{"formula": "Hg₃SeTe₂", "sg": "I-4m2", "xc": "DFT (PBEsol)", "remark": "without LO-TO splitting", "maximum zone-center phonon frequency (no LO-TO splitting) [cm⁻¹]": 148}